| formula | symmetry | method | formation energy [eV/atom] |
|---|---|---|---|
| intermetallic Cu7Zn2Al | Cmmm, #65 | DFT-r2SCAN | -0.1 |
| magnesium nickel oxide Mg8Ni5O14 | P-1, #2 | r2SCAN+U | -2.2 |
| Mg3In2GaAs3Se3 | Pm, #6 | DFT-r2SCAN | -0.9 |
| MgCd3Sb2As6 | P1, #1 | r2SCAN+rVV10 | -0.2 |
| lithium boride Li2B | Cmcm, #63 | rev-vdW-DF2 | -0.1 |
| mercury carbide HgC6 | P6/mmm, #191 | r2SCAN+rVV10 | 0.1 |
| yttrium copper oxide YCuO2 | Pnnm, #58 | r2SCAN+U | -2.5 |
| Cs2CuVTe3S | P-1, #2 | DFT-r2SCAN | -0.9 |
| SrCa3Sb4S8F4 | P1 | r2SCAN+rVV10 | -2.0 |
| Pd6SiSb2 | P-62m, #189 | DFT-r2SCAN | -0.5 |
| intermetallic WIr2 | Cmcm, #63 | DFT-r2SCAN | -0.3 |
| Ti3W4Si4N13 | P-3m1, #164 | DFT-r2SCAN | -1.2 |